compound; symmetry; case; theory; remark; result
a-Hf0.5Zr0.5O2-coated a-SiO2; -; "Hf atom (bonded to 6 O at 1.96 to 2.62 Å; 4.6 Å from the defect's centre; 1.7 Å into the amorphous Hf0.5Zr0.5O2 from the interface) at interstitial H (charge +1; 1.7 Å into the amorphous SiO2 from the interface) in a stack"; HSE06 ΔSCF; "atoms' shifts narrowly missed their lab check; one small model of the interface; the frozen core made Hf's shifts 21% too large in test molecules"; Hf 4f XPS peak shift toward higher binding energy from the average position inside the amorphous Hf0.5Zr0.5O2 before the defect is introduced 0.37 eV
HfO2/SiO2 on Si(001); -; "Hf atom (bonded to 7 O at 1.96 to 2.40 Å; 0.3 Å into the amorphous SiO2 from the SiO2/HfO2 interface nearest the channel's lower face) in a stack"; r²SCAN ΔSCF on HSE06 geometries; "atoms' shifts narrowly missed their lab check; one small model of the interface; a final state kept from drawing electrons into an empty level; the frozen core made Hf's shifts 21% too large in test molecules; includes this model's interface dipole"; hafnium 4f binding energy minus its average over the interior of the amorphous HfO2 layer 0.07 eV
amorphous HfO2 on monolayer WS2; -; "Hf atom (bonded to 1 F at 1.91 Å and 6 O at 2.00 to 2.70 Å; bonded to the added F; 3.2 Å into the amorphous HfO2 from the interface) at an O dangling bond (backed by one Hf) with F in place of the O (charge 0; 1.5 Å into the amorphous HfO2 from the interface) in a stack"; r²SCAN ΔSCF on HSE06+D3(BJ) geometries; "atoms' shifts narrowly missed their lab check; one small model of the interface; the frozen core made Hf's shifts 21% too large in test molecules"; Hf 4f CLS vs. the same atom with the defect absent 0.33 eV
hexagonal La2O3; P-3m1, No. 164; defect pair of a Hf-for-La substitution and a La vacancy, charge 0, on the O site with 4 La at 2.37 to 2.45 Å, atom: Hf with 6 O at 2.04 to 2.23 Å, part of the defect; PBEsol ΔSCF on r²SCAN geometries; "such values missed their lab check, which had only other elements; the frozen core may make Hf's shifts 10 to 20% too large"; Hf 4f core-level shift with respect to Hf_La in the +1 charge state -0.14 eV
rhombohedral perovskite LaAlO3; -; defect pair of a Hf-for-Al substitution and an Al vacancy, charge -2, atom: Hf with 6 O at 1.96 to 2.03 Å, part of the defect; PBEsol ΔSCF on r²SCAN geometries; "such values missed their lab check, which had only other elements; the frozen core may make Hf's shifts 10 to 20% too large"; Hf 4f core-level shift with respect to Hf_Al in the +1 charge state -0.51 eV
amorphous SiO2 with a monoclinic HfO2(001) overlayer; -; "Hf atom (bonded to 7 O at 2.00 to 2.80 Å; 4.0 Å from the defect's centre; 1.5 Å into the monoclinic HfO2 from the interface) at an O vacancy with added N (charge +3; 0.6 Å into the amorphous SiO2 from the interface) in a stack"; PBEsol ΔSCF on HSE06 geometries; "atoms' shifts narrowly missed their lab check; one small model of the interface; includes a wider rearrangement of the stack; atoms move off their sites; the atoms were relaxed in a higher electronic state; the frozen core made Hf's shifts 21% too large in test molecules"; "Hf 4f CLS vs. the same atom with the defect absent 0.81 eV; initial-state component of the Hf 4f CLS vs. the same atom in the defect-free cell 0.88 eV; final-state contribution to the Hf 4f core-level shift relative to the same atom without the defect -0.07 eV"
HfZrO4; Pc; Ta on Hf's site next to a vacancy of O, polar orthorhombic phase, Hf and Zr in alternate (001) planes, charge +1, on the O site with 2 Hf at 2.13 to 2.25 Å and 2 Zr at 2.13 to 2.26 Å, atom: Hf with 6 O at 2.01 to 2.23 Å, 2.3 Å from the defect; HSE06 ΔSCF on r²SCAN geometries; "such values missed their lab check, which had only other elements; the frozen core may make Hf's shifts 10 to 20% too large"; Hf 4f XPS chemical shift relative to the defect-free host -0.28 eV
a-HfO2-coated a-InGaZn4O7; -; "Hf atom (bonded to 5 O at 1.98 to 2.05 Å; 2.9 Å from the defect's centre; 1.2 Å into the amorphous HfO2 from the interface) at an O vacancy with added 2 H (charge +4; 1.0 Å into the amorphous InGaZn4O7 from the interface) in a stack"; HSE06 ΔSCF; "atoms' shifts narrowly missed their lab check; one small model of the interface; includes a wider rearrangement of the stack; the passivant doesn't stay bonded at the defect; the frozen core made Hf's shifts 21% too large in test molecules"; Hf 4f CLS vs. the same atom with the defect absent 0.19 eV
a-HfO2-coated a-InGa3Zn2O8; -; "Hf atom (bonded to 5 O at 2.01 to 2.28 Å and 1 Hf at 3.26 Å; 2.1 Å from the defect's centre; 2.5 Å into the amorphous HfO2 from the interface) at an O vacancy (charge 0; 1.1 Å into the amorphous HfO2 from the interface) in a stack"; HSE06 ΔSCF; "atoms' shifts narrowly missed their lab check; one small model of the interface; the frozen core made Hf's shifts 21% too large in test molecules"; Hf 4f XPS peak shift toward higher binding energy from the average position inside the amorphous HfO2 before the defect is introduced -0.72 eV
monoclinic HfO2; P21/c; La on Hf's site next to interstitial Li, charge 0, atom: Hf with 7 O at 2.00 to 2.40 Å and 1 Li at 2.50 Å, 2.5 Å from the defect; HSE06 ΔSCF on r²SCAN geometries; "such values missed their lab check, which had only other elements; the frozen core may make Hf's shifts 10 to 20% too large"; Hf 4f XPS chemical shift relative to the defect-free host -0.10 eV
a-HfO2-coated a-Al2O3; -; "Hf atom (bonded to 7 O at 1.99 to 2.50 Å; 2.9 Å from the defect's centre; 1.0 Å into the amorphous HfO2 from the interface) at interstitial H (charge +1; 0.6 Å into the amorphous HfO2 from the interface) in a stack"; HSE06 ΔSCF; "atoms' shifts narrowly missed their lab check; one small model of the interface; includes a wider rearrangement of the stack; the frozen core made Hf's shifts 21% too large in test molecules"; Hf 4f CLS vs. the same atom with the defect absent 0.22 eV
amorphous HfO2 on amorphous In3GaZn2O8; -; "Hf atom (bonded to 6 O at 1.95 to 2.42 Å; 2.2 Å from the defect's centre; 5.0 Å into the amorphous HfO2 from the other interface) at an O vacancy (charge +2; 5.5 Å into the amorphous HfO2 from the interface) in a stack"; HSE06 ΔSCF; "atoms' shifts narrowly missed their lab check; one small model of the interface; includes a wider rearrangement of the stack; atoms move off their sites; the frozen core made Hf's shifts 21% too large in test molecules"; Hf 4f XPS peak shift toward higher binding energy from the average position inside the amorphous HfO2 before the defect is introduced 0.19 eV
non-crystalline HfO2 confined between the (001) faces of two TiN electrodes; -; "Hf atom (bonded to 2 N at 2.01 to 2.15 Å and 4 O at 2.08 to 2.25 Å; bonded to the added N; 2.2 Å into the amorphous HfO2 from the electrode's outer plane) at N on O's site (2.4 Å into the amorphous HfO2 from the electrode's outer plane) in a stack"; LAK ΔSCF on r²SCAN geometries; "atoms' shifts narrowly missed their lab check; one small model of the interface; the stack has a lower, rebuilt form; includes a wider rearrangement of the stack; without the defect, a final state screened by an electron from the metal, up to 1 eV under the poorly screened one; a final state screened by an electron from the metal, up to 1 eV under the poorly screened one; the frozen core made Hf's shifts 21% too large in test molecules"; Hf 4f CLS vs. the same atom with the defect absent -1.68 eV
bixbyite Y2O3; -; defect pair of a F-for-O substitution and a Hf-for-Y substitution, charge 0, on the Y site with 6 O at 2.25 to 2.33 Å, atom: Hf with 5 O at 2.07 to 2.23 Å, part of the defect; PBEsol ΔSCF on r²SCAN geometries; "such values missed their lab check, which had only other elements; the frozen core may make Hf's shifts 10 to 20% too large"; Hf 4f core-level shift with respect to Hf_Y in the +1 charge state -0.85 eV
(001)Si/HfO2 structure; -; "Hf atom (bonded to 5 O at 1.96 to 2.15 Å; 3.7 Å from the defect's centre; 2.3 Å into the amorphous HfO2 from the interface) at a Si vacancy (charge 0; 0.4 Å into the Si from the interface) in a stack"; r²SCAN ΔSCF on HSE06 geometries; "atoms' shifts narrowly missed their lab check; one small model of the interface; the frozen core made Hf's shifts 21% too large in test molecules"; Hf 4f CLS vs. the same atom with the defect absent 0.29 eV
beta-Ga2O3; C2/m; Hf on Ga's site next to N on O's site, charge 0, on the O site with 4 Ga at 1.87 to 2.07 Å and the Ga site with 6 O at 1.94 to 2.07 Å, atom: Hf with 5 O at 2.01 to 2.19 Å and 1 N at 2.10 Å, part of the defect; HSE06 ΔSCF on r²SCAN geometries; "such values missed their lab check, which had only other elements; the frozen core may make Hf's shifts 10 to 20% too large"; Hf 4f core-level shift with respect to Hf_Ga in the +1 charge state -0.86 eV